We ran r2SCAN+rVV10 on VP(10$\bar{1}$0) on a RbF(100) substrate and found that its minimum distance across the interface d$_{min}$ is 3.54 angstrom and its interface dipole is 0.36 eV. We ran r2SCAN+rVV10 on W(110) on Ta2O5(111) (B-type pentoxide structure) (remark: this method failed a lab check: a work of adhesion's change between two substrates) and found that its W$_{sep}$ is 1.81 J m-2, its work of adhesion (limited to the metal's work of cohesion) is 1.81 J m-2 and its equilibrium wetting angle θ$_{eq}$ is 122 °.